DFT results

Cs2Sc2ZrTe6 (space group C2/m)
functional: r2SCAN shifted to the HSE06 gap + spin-orbit coupling
refractive index along c* at a wavelength of 589 nm: 2.96
refractive index na at 589 nm: 3.40
refractive index for 589 nm light polarised parallel to the b-axis: 3.40

La4RuSn2 (space group C2/m)
functional: DFT (r2SCAN)
DOS at the Fermi level (SOC included): 0.66 per eV per atom

LaMnSb3 (space group Pbcm)
functional: r2SCAN+rVV10
electric field gradient (EFG) Vzz at lanthanum nuclei: 1.93 ×10²¹ V/m²
La quadrupolar asymmetry parameter ηQ: 0.38
magnitude of e²qQ/h at the La site: 9.62 MHz
highest La NQR frequency: 2.03 MHz
electric field gradient (EFG) Vzz at manganese nuclei: 0.30 ×10²¹ V/m²
Mn quadrupolar asymmetry parameter ηQ: 0.69

MgZrTa (space group Cmme)
functional: DFT (r2SCAN)
ρλ product along the least favorable axis: 36.9 ×10⁻¹⁶ Ω m²